Simulation summary

Compound  Symmetry  Case  Theory  Remark  Result
ordered Hg₀.₁₂₅Mg₀.₈₇₅S₀.₇₅Se₀.₂₅  P3m1, trigonal  -  r2SCAN  -  onset of the high-absorption region (α ≥ 10/μm) 3.751 eV; R(589 nm) 14.29 %; 589 nm refractive index 2.204; extinction coefficient k at 589 nm 0.145; 193 nm refractive index 2.665; extinction coefficient k at 193 nm 1.647
LuIrAl  P-62m, hexagonal  -  N12  -  average volume per atom 18.0 Å^3/atom
Rb₂KAu₃Sb₂  R-3m, rhombohedral  -  MACE-MPA-0 (machine-learned potential)  without LO-TO splitting  highest phonon wavenumber at q = 0 (without LO–TO splitting) 185 cm⁻¹
Co₂AuCu₂In  P3m1, trigonal  at 4 gigapascals  PBEsol  -  average volume per atom 13.1 Å^3/atom